Simulation summary

| crystal | space group | system | theory | remark | result |
|---|---|---|---|---|---|
| reaction Al(Me-amd)Cl* → AlCl* + Me-amd* on Al/Cu-terminated η2-CuAl(001) (axes b < c < a) | - | Me-amd: N,N'-dimethylacetamidinate | r2SCAN+rVV10//rev-vdW-DF2 | the same calculation in rev-vdW-DF2 missed its lab check; the saddle has no imaginary mode on a rigid slab | transition-state energy relative to the adsorbed reactant 1.12 eV |
| titanium nitride (Ti2N) | P42/mnm, No. 136 | Zn in solid solution, element-rich limits at μ_i = μ_i(pure element) or where a vacancy formation energy reaches zero, other compounds neglected | r2SCAN | not checked against measurements | activation energy for interstitial diffusion at equilibrium under Ti-rich conditions, referenced to the most stable site 1.07 eV; activation energy for interstitial diffusion at equilibrium under N-rich conditions, referenced to the most stable site 3.06 eV |
| PtSi | Pnma | MnP-type structure, axes b < a < c, in shear on (010) along [001], other stresses relaxed | r2SCAN | in r2SCAN the structure is unstable, or nearly so, even before it's strained | ε_⊥ (normal to the slip plane) at shear strain γ = 19.2% 6.7 %; ε_⊥ (normal to the slip plane) at shear strain γ = 21% 6.3 % |
| bare Ag(111) surface | - | ordered monolayer of the phosphonic acid C8H19O3P (R-PO(OH)2 → RPO3* + H2, R = octyl) | optB88-vdW on rev-vdW-DF2 geometries | this kind of calculation missed its lab check | surface coverage that minimizes the energy per molecule (out of 3.47, 3.97 and 4.63) 3.47 molecules/nm² |